We ran transition-state theory on optB88-vdW//r2SCAN+rVV10 on the reaction Ru(dmpd)2 → C14H21Ru* + H* (by C-H scission; Ru(dmpd)2 = bis(2,4-dimethylpentadienyl)ruthenium) at a full inhibitor layer of bis(dimethylamino)dimethylsilane (bound by SiMe2(NMe2)2 → SiC6H17N2* + ½ H2; 1.9 per nm²), less one molecule per cell, on clean (0001) surface of ruthenium (cell footprint 1.57 nm², gas pressure set to 10 Pa) (remark: not checked against measurements; a higher saddle may lie on the way; a spectator ligand has slipped on or left its metal; an unconfirmed saddle; assumes that the H is carried off; the inhibitors move aside, over an unknown barrier; with estimated vibrations) and found that its log10 of the net rate per site in s⁻¹, ignoring competing reactions (150 °C) is 4.2, its log10 of the net rate per site in s⁻¹, ignoring competing reactions (250 °C) is 4.0 and its log10 of the net rate per site in s⁻¹, ignoring competing reactions (350 °C) is 3.3.
We ran transition-state theory on optB88-vdW//r2SCAN+rVV10 on the reaction Ru(EtCp)2 → C14H17Ru* + H* (by C-H scission, and then H2O leaves to the gas; Ru(EtCp)2 = bis(ethylcyclopentadienyl)ruthenium) at a full inhibitor layer of (dimethylamino)trimethylsilane (bound by SiMe3(NMe2) + H* → SiC3H9* + C2H7N; 2.8 per nm²) on Cu$_2$O(100) with bridging OH at an areal density of 5.6/nm², standing in for copper's native oxide (cell footprint 1.43 nm², gas pressure set to 10 Pa) (remark: not checked against measurements; a higher saddle may lie on the way; a surface atom is drawn up, over an unknown barrier; an unconfirmed saddle; with estimated vibrations) and found that its log10 of the net rate per site in s⁻¹, ignoring competing reactions (150 °C) is -31.1, its log10 of the net rate per site in s⁻¹, ignoring competing reactions (250 °C) is -24.7 and its log10 of the net rate per site in s⁻¹, ignoring competing reactions (350 °C) is -20.3.
When the reaction MoO2Cl2 → MoO2Cl2* (between the inhibitors) at a full inhibitor layer of butylamine (bound by BuNH2 → C4H10N* + ½ H2; 5.6 per nm²) on bare TiN(100) slab (cell footprint 1.78 nm², gas pressure set to 10 Pa) is calculated with transition-state theory on r2SCAN+rVV10 (remark: not checked against measurements; from a constrained structure, not a true saddle; the top may be a constrained point on the way into the layer; with estimated vibrations), the log10 of the net rate per site in s⁻¹, ignoring competing reactions (250 °C) is 2.3, the log10 of the net rate per site in s⁻¹, ignoring competing reactions (400 °C) is 1.7 and the log10 of the net rate per site in s⁻¹, ignoring competing reactions (550 °C) is 1.4.
We ran transition-state theory on HSE06-D3(BJ)//r2SCAN+rVV10 on the reaction O-H* + Ru(EtCp)2 → O-Ru(EtCp)* + EtCpH (Ru(EtCp)2 = bis(ethylcyclopentadienyl)ruthenium) at a full inhibitor layer of ethanol (bound by EtOH + OH* → C2H5O* + H2O; 4.7 per nm²), less one molecule per cell, on OH-terminated amorphous Ta$_2$O$_5$ (4.7 OH nm⁻²) (cell footprint 1.27 nm², gas pressure set to 10 Pa) (remark: not checked against measurements; from a constrained structure, not a true saddle; one patch of a glass that a learned potential made; the slab has a lower form; with estimated vibrations) and found that its log10 of the net rate per site in s⁻¹, ignoring competing reactions (150 °C) is -16.0, its log10 of the net rate per site in s⁻¹, ignoring competing reactions (250 °C) is -13.4 and its log10 of the net rate per site in s⁻¹, ignoring competing reactions (350 °C) is -11.6.
We ran transition-state theory on r2SCAN+rVV10 on the reaction HfCp(NMe2)3 → C11H22HfN3* + H* (by C-H scission; HfCp(NMe2)3 = (cyclopentadienyl)tris(dimethylamido)hafnium) at a full inhibitor layer of pyridine (bound by pyridine → C5H4N* + ½ H2; 4.7 per nm²), less one molecule per cell, on clean (111) surface of copper (cell footprint 1.48 nm², gas pressure set to 10 Pa) (remark: not checked against measurements; a product has no bond to the surface, and might desorb; assumes that the H is carried off; with estimated vibrations) and found that its log10 of the net rate per site in s⁻¹, ignoring competing reactions (150 °C) is -9.3, its log10 of the net rate per site in s⁻¹, ignoring competing reactions (250 °C) is -8.1 and its log10 of the net rate per site in s⁻¹, ignoring competing reactions (350 °C) is -7.1.
When the reaction Ru(tmm)(CO)3 → Ru(CO)3* + tmm* (Ru(tmm)(CO)3 = tricarbonyl(trimethylenemethane)ruthenium) at a full inhibitor layer of butanethiol (bound by BuSH → C4H9S* + H*; 5.1 per nm²), less one molecule per cell, on clean TiSi$_2$(001) with the C54 structure (cell footprint 1.57 nm², gas pressure set to 10 Pa) is calculated with transition-state theory on optB88-vdW//r2SCAN+rVV10 (remark: not checked against measurements; from a constrained structure, not a true saddle; the final products' energy is unknown; the slab has a lower form; with estimated vibrations), the log10 of the net rate per site in s⁻¹, ignoring competing reactions (150 °C) is -40.1, the log10 of the net rate per site in s⁻¹, ignoring competing reactions (250 °C) is -32.9 and the log10 of the net rate per site in s⁻¹, ignoring competing reactions (350 °C) is -27.9.
We ran transition-state theory on r2SCAN+rVV10 on the reaction O-H* + Ru(EtCp)2 → O-Ru(EtCp)* + EtCpH (Ru(EtCp)2 = bis(ethylcyclopentadienyl)ruthenium) at a full inhibitor layer of trimethoxy(propyl)silane (bound by Si(nPr)(OMe)3 + H* → SiC5H13O2* + CH4O; 2.8 per nm²), less one molecule per cell, on amorphous SiO2 with 4.1 OH per nm² (1.45 nm² cell, gas at 10 Pa) (remark: not checked against measurements; one patch of a glass that a learned potential made; the slab has a lower form; with estimated vibrations) and found that its log10 of the net rate per site in s⁻¹, ignoring competing reactions (150 °C) is -23.5, its log10 of the net rate per site in s⁻¹, ignoring competing reactions (250 °C) is -19.1 and its log10 of the net rate per site in s⁻¹, ignoring competing reactions (350 °C) is -16.4.
We ran transition-state theory on optB88-vdW//r2SCAN+rVV10 on the reaction O-H* + MoOCl4 → O-MoOCl3* + HCl at a full inhibitor layer of acetic acid (bound by AcOH + OH* → C2H3O2* + H2O; 5.4 per nm²) on OH-terminated amorphous Al$_2$O$_3$ (7.2 OH nm⁻²) (cell footprint 1.11 nm², gas pressure set to 10 Pa) (remark: not checked against measurements; one patch of a glass that a learned potential made; the reference layer relaxed to a lower form; the slab has a lower form; with estimated vibrations) and found that its log10 of the net rate per site in s⁻¹, ignoring competing reactions (250 °C) is -18.8, its log10 of the net rate per site in s⁻¹, ignoring competing reactions (400 °C) is -14.7 and its log10 of the net rate per site in s⁻¹, ignoring competing reactions (550 °C) is -12.1.